Computed values

Calculations on triclinic AgZn₂WO₆ (space group P1) with DFT (r2SCAN) yield an avg. Bader charge (Ag) of 1.03 e, an avg. Bader charge (Zn) of 1.37 e, an avg. Bader charge (W) of 3.13 e and an avg. Bader charge (O) of -1.15 e. With DFT (r2SCAN), we obtain for tetragonal Zr₃Ru₂Ir (space group P4/mmm) an avg. Bader charge (Zr) of 1.61 e, an avg. Bader charge (Ru) of -1.51 e and an avg. Bader charge (Ir) of -1.80 e. Calculations on orthorhombic Pr₆N₃S₄Cl (space group Pnma) with DFT (r2SCAN) yield an avg. Bader charge (Pr) of 1.92 e, an avg. Bader charge (N) of -1.75 e, an avg. Bader charge (S) of -1.36 e and an avg. Bader charge (Cl) of -0.84 e. Calculations on monoclinic Cs₅RbCl₆ (space group C2/m) with r2SCAN+rVV10 yield an avg. Bader charge (Cs) of 0.85 e, an avg. Bader charge (Rb) of 0.86 e and an avg. Bader charge (Cl) of -0.85 e. With r2SCAN+rVV10, we obtain for orthorhombic K₂[B(OH)₃](C₂O₄) (space group Pnma) an avg. Bader charge (K) of 0.89 e, an avg. Bader charge (H) of 0.65 e, an avg. Bader charge (B) of 2.42 e, an avg. Bader charge (C) of 1.73 e and an avg. Bader charge (O) of -1.37 e. With DFT (r2SCAN), we obtain for monoclinic NaTl₂YF₆ (space group C2/m) an avg. Bader charge (Na) of 0.91 e, an avg. Bader charge (Tl) of 0.87 e, an avg. Bader charge (Y) of 2.36 e and an avg. Bader charge (F) of -0.83 e. Calculations on CaNi4Ga2 (space group P42/mnm) with DFT (r2SCAN) yield an avg. Bader charge (Ca) of 1.35 e, an avg. Bader charge (Ni) of -0.32 e and an avg. Bader charge (Ga) of -0.03 e. With DFT (r2SCAN), we obtain for Sr4PtO6 (space group R-3c) an avg. Bader charge (Sr) of 1.57 e, an avg. Bader charge (Pt) of 1.39 e and an avg. Bader charge (O) of -1.28 e. With r2SCAN+rVV10, we obtain for orthorhombic Ba₂ZnAs₂ (space group Ibam) an avg. Bader charge (Ba) of 1.31 e, an avg. Bader charge (Zn) of 0.38 e and an avg. Bader charge (As) of -1.50 e. Calculations on monoclinic CuAu₂Sn₄ (space group C2/m) with DFT (r2SCAN) yield an avg. Bader charge (Cu) of -0.07 e, an avg. Bader charge (Au) of -0.91 e and an avg. Bader charge (Sn) of 0.47 e. Calculations on hexagonal La₂RuIr₃ (space group P6₃/mmc) with DFT (r2SCAN) yield an avg. Bader charge (La) of 1.43 e, an avg. Bader charge (Ru) of -0.26 e and an avg. Bader charge (Ir) of -0.86 e. With r2SCAN+rVV10, we obtain for FrAgMgS2 (space group Cmme) an avg. Bader charge (Fr) of 0.83 e, an avg. Bader charge (Ag) of 0.23 e, an avg. Bader charge (Mg) of 1.66 e and an avg. Bader charge (S) of -1.36 e. Calculations on L21 Ni₂HfGa with DFT (r2SCAN) yield an avg. Bader charge (Ni) of -0.75 e, an avg. Bader charge (Hf) of 1.57 e and an avg. Bader charge (Ga) of -0.07 e. With DFT (r2SCAN), we obtain for orthorhombic HoNi₅Si₃ (space group Pnma) an avg. Bader charge (Ho) of 1.63 e, an avg. Bader charge (Ni) of -0.42 e and an avg. Bader charge (Si) of 0.15 e. Calculations on rhombohedral Sr₂Au₆GaSi (space group R3̄m) with DFT (r2SCAN) yield an avg. Bader charge (Sr) of 1.50 e, an avg. Bader charge (Au) of -0.81 e, an avg. Bader charge (Ga) of 0.59 e and an avg. Bader charge (Si) of 1.26 e. Calculations on orthorhombic La₂In₂Sn (space group Cmcm) with DFT (r2SCAN) yield an avg. Bader charge (La) of 1.37 e, an avg. Bader charge (In) of -0.72 e and an avg. Bader charge (Sn) of -1.31 e. With DFT (r2SCAN), we obtain for orthorhombic Mg₃Ir₂Cu (space group Cmmm) an avg. Bader charge (Mg) of 1.60 e, an avg. Bader charge (Ir) of -2.03 e and an avg. Bader charge (Cu) of -0.75 e. Calculations on gamma-Li₂BeSiO₄ with DFT (r2SCAN) yield an avg. Bader charge (Li) of 0.90 e, an avg. Bader charge (Be) of 1.77 e, an avg. Bader charge (Si) of 3.31 e and an avg. Bader charge (O) of -1.72 e. With DFT (r2SCAN), we obtain for tetragonal ScNiAu₂ (space group I4̄m2) an avg. Bader charge (Sc) of 1.66 e, an avg. Bader charge (Ni) of -0.08 e and an avg. Bader charge (Au) of -0.79 e. Calculations on monoclinic MgNiAs₂O₇ (space group P2₁/c) with r2SCAN+U yield an avg. Bader charge (Mg) of 1.78 e, an avg. Bader charge (Ni) of 1.42 e, an avg. Bader charge (As) of 2.88 e and an avg. Bader charge (O) of -1.28 e. With r2SCAN+rVV10, we obtain for trigonal Tl₂SnAs₂O₆ (space group P3̄m1) an avg. Bader charge (Tl) of 0.74 e, an avg. Bader charge (Sn) of 2.57 e, an avg. Bader charge (As) of 1.73 e and an avg. Bader charge (O) of -1.25 e. Calculations on monoclinic NbW₄Mo (space group C2/m) with DFT (r2SCAN) yield an avg. Bader charge (Nb) of 0.82 e, an avg. Bader charge (W) of -0.21 e and an avg. Bader charge (Mo) of 0.03 e. Calculations on Sc4ZnGa3 (space group Pmm2) with DFT (r2SCAN) yield an avg. Bader charge (Sc) of 1.44 e, an avg. Bader charge (Zn) of -1.36 e and an avg. Bader charge (Ga) of -1.47 e. Calculations on tetragonal Rb₂KZnCl₅ (space group I4/mcm) with r2SCAN+rVV10 yield an avg. Bader charge (Rb) of 0.85 e, an avg. Bader charge (K) of 0.90 e, an avg. Bader charge (Zn) of 1.15 e and an avg. Bader charge (Cl) of -0.75 e.